First-principles data

The reaction Si-H + H2O → Si-OH + H2 of one molecule with one Si-H bond in Si52N56H16 supercell representing Si-rich amorphous SiN:H with 13 at% H (at one 1.49 Å bond picked as typical, with the attacked Si bonded to 1 H, 1 N and 2 Si, and the leaving H to 1 Si, in the product) was studied in r²SCAN+rVV10 (remark: the glass is a bond-switching model), where its Si–O distance (attacked atom to the molecule's O) equals 1.66 Å.